DFT results

We ran DFT-r2SCAN on Li3AgGe2O6 (space group P21) and found that its formation energy is -1.75 eV/atom.